Simulation summary

electron-impact dissociative attachment of SiH(OH)2 gas forming Si(OH)2 and H⁻; PBE0-D3(BJ)//ωB97X-D3(BJ) (remark: not checked against measurements); thermochemical threshold Eth(0 K) 1.21 eV
gas-phase dissociative electron attachment e⁻ + TaF4(OiPr) → TaF3(OiPr) + F⁻; B2GP-PLYP-D3(BJ)//ωB97X-D3(BJ) (remark: not checked against measurements); thermochemical threshold Eth(0 K) 2.76 eV
formation of the WF3⁺/H⁻ ion pair in electron collisions with free WHF3 molecules; CCSD(T)//ωB97X-D3(BJ) (remark: not checked against measurements; a ground state's spin is unsure); thermochemical threshold Eth(0 K) 10.62 eV
gas-phase dissociative electron attachment e⁻ + Hf(OEt)2 → Hf(OEt) + OEt⁻; PBE0-D3(BJ)//ωB97X-D3(BJ) (remark: not checked against measurements); thermochemical threshold Eth(0 K) 3.51 eV
RhCl2⁻ + O dissociation channel of electron attachment to an isolated RhOCl2 molecule; ωB97M-V//ωB97X-D3(BJ) (remark: not checked against measurements; unsure, as CCSD(T) disagrees); thermochemical threshold Eth(0 K) -0.26 eV
the gas-phase dissociative electron attachment e⁻ + InMeI → InMe⁻ + I; PBE0-D3(BJ)//ωB97X-D3(BJ) (remark: not checked against measurements); thermochemical threshold Eth(0 K) 1.57 eV
gas-phase dissociative ionization e⁻ + ZrH(NHMe)3 → ZrH(NHMe)2⁺ + NHMe + 2 e⁻; B2GP-PLYP-D3(BJ)//ωB97X-D3(BJ) (remark: not checked against measurements); thermochemical threshold Eth(0 K) 10.02 eV
the gas-phase dissociative ionization e⁻ + GeOBr → GeO⁺ + Br + 2 e⁻; ωB97M-V//ωB97X-D3(BJ) (remark: not checked against measurements); thermochemical threshold Eth(0 K) 11.48 eV
the gas-phase dissociative electron attachment e⁻ + AsClBr2 → AsClBr⁻ + Br; ωB97M-V//ωB97X-D3(BJ) (remark: not checked against measurements; a ground state's spin is unsure); thermochemical threshold Eth(0 K) 0.62 eV
dissociative ionization of gaseous MoF3Cl into MoF2Cl + F⁺ + 2 e⁻ by electron impact; B2GP-PLYP-D3(BJ)//ωB97X-D3(BJ) (remark: not checked against measurements); thermochemical threshold Eth(0 K) 21.94 eV
gas-phase dissociative electron attachment e⁻ + MeCH=NH → CH2CHNH⁻ + H, parent molecule: ethanimine; r2SCAN-D4//ωB97X-D3(BJ) (remark: not checked against measurements); thermochemical threshold Eth(0 K) 2.59 eV
O-atom loss on electron ionization of gaseous WO(NH2)2 (products: W(NH2)2⁺ + O + 2 e⁻); ωB97M-V//ωB97X-D3(BJ) (remark: not checked against measurements); thermochemical threshold Eth(0 K) 14.47 eV
gas-phase dissociative ionization e⁻ + Nb(NtBu)F3 → NbF3⁺ + NtBu + 2 e⁻; B2GP-PLYP-D3(BJ)//ωB97X-D3(BJ) (remark: not checked against measurements); thermochemical threshold Eth(0 K) 14.31 eV
gas-phase dissociative electron attachment e⁻ + ZnMe(OSiH3) → Zn(OSiH3) + CH3⁻; PBE0-D3(BJ)//ωB97X-D3(BJ) (remark: not checked against measurements); thermochemical threshold Eth(0 K) 3.26 eV
gas-phase dissociative ionization e⁻ + ZnEt(OMe) → Zn(OMe)⁺ + C2H5 + 2 e⁻; r2SCAN-D4//ωB97X-D3(BJ) (remark: not checked against measurements); thermochemical threshold Eth(0 K) 11.21 eV
the gas-phase ion-pair formation e⁻ + AgCl(CO) → Ag(CO)⁺ + Cl⁻ + e⁻; B2GP-PLYP-D3(BJ)//ωB97X-D3(BJ) (remark: not checked against measurements); thermochemical threshold Eth(0 K) 7.19 eV
gas-phase ion-pair formation e⁻ + Zr(OMe)4(CO) → Zr(OMe)3(CO)⁺ + OCH3⁻ + e⁻; ωB97M-V//ωB97X-D3(BJ) (remark: not checked against measurements); thermochemical threshold Eth(0 K) 8.39 eV
the gas-phase ion-pair formation e⁻ + SnF2(OH)2 → SnF2(OH)⁺ + OH⁻ + e⁻; ωB97M-V//ωB97X-D3(BJ) (remark: not checked against measurements); thermochemical threshold Eth(0 K) 11.35 eV
the gas-phase dissociative ionization e⁻ + Hf(vinyl)Cl3 → HfCl3 + C2H3⁺ + 2 e⁻; PBE0-D3(BJ)//ωB97X-D3(BJ) (remark: not checked against measurements); thermochemical threshold Eth(0 K) 12.35 eV
the gas-phase ion-pair formation e⁻ + CoCp(N2) → CoCp⁻ + N2⁺ + e⁻; PBE0-D3(BJ)//ωB97X-D3(BJ) (remark: not checked against measurements; a structure keeps a stray imaginary mode); thermochemical threshold Eth(0 K) 16.08 eV
gas-phase dissociative electron attachment e⁻ + HfCl3(Me-amd) → HfCl2(Me-amd)⁻ + Cl, Me-amd: N,N'-dimethylacetamidinato; B2GP-PLYP-D3(BJ)//ωB97X-D3(BJ) (remark: not checked against measurements); thermochemical threshold Eth(0 K) 4.67 eV
the gas-phase dissociative ionization e⁻ + SiF2(OtBu) → SiF2⁺ + OtBu + 2 e⁻; B2GP-PLYP-D3(BJ)//ωB97X-D3(BJ) (remark: not checked against measurements); thermochemical threshold Eth(0 K) 13.68 eV
gas-phase dissociative ionization e⁻ + Ru(OMe) → Ru⁺ + OCH3 + 2 e⁻; r2SCAN-D4//ωB97X-D3(BJ) (remark: not checked against measurements; an atom's spin-orbit lowering may be too small); thermochemical threshold Eth(0 K) 10.32 eV
electron-impact dissociative attachment of ZrF2Cl gas forming ZrFCl and F⁻; r2SCAN-D4//ωB97X-D3(BJ) (remark: not checked against measurements); thermochemical threshold Eth(0 K) 3.60 eV